| Compound | Space group | System | Method | Sole stable charge state [e] |
|---|---|---|---|---|
| ordered GeSe0.75S0.25 | P-1, #2 | Pb-on-Ge substitution, ordered alloy, Wyckoff position 2i with 1 S and 2 Se neighbors at an average distance of 2.53 Å | HSE06 | 0.00 |
| hawleyite (CdS) | - | Ca-on-Cd substitution | r2SCAN with HSE06 band edges | 0.00 |
| ordered Mg0.125Zn0.875Se | F-43m, #216 | Cd-on-Mg substitution, chemically ordered alloy | HSE06 | 0.00 |